With HSE06, we obtain for monoclinic Zr₃Sr₂O₈ (space group No. 12) (4 GPa) a longest Zr bond length in the first coordination shell of 2.209 angstrom and a relative volume change of -3.291 %. With r²SCAN, we obtain for orthorhombic CoZrGe (space group No. 62) (ε_[010] = +1%, uniaxial) a longest Zr bond length in the first coordination shell of 3.500 angstrom and an average lateral strain of -0.313 %.